We ran LDA on Cd3STe2 [Imm2, orthorhombic] and found that its average electron effective mass is 0.06 m0.